DFT results

With r2SCAN, we obtain for Sn2O9P2 in Pnma a theoretical band gap of 3.29 eV.